Computed values

[r2SCAN with a full core hole] a-InGaZnO4, O atom (neighbours Ga at 1.80 Å (which has 4 O), Zn at 1.99 Å (4 O), Zn at 2.04 Å (5 O)), 1 eV broadening applied, energies calibrated with the experimental ZnO peak, for defect-free quenched realization 1 after reorganising to a lower-energy structure (remark: such values missed their lab check; a learned potential made the glass): O K-edge absorption onset at a cross section of 0.25 Mb = 531.71 eV, centroid energy of the O K-edge absorption spectrum between 528 and 548 eV = 538.61 eV, energy position E_max of the only O K-edge XAS maximum = 536.3 eV